Simulation summary

ZrWO5 [Pm], -4.5% biaxial strain in the (100) plane; PBEsol (remark: doubtful); E_strain 38.78 meV atom⁻¹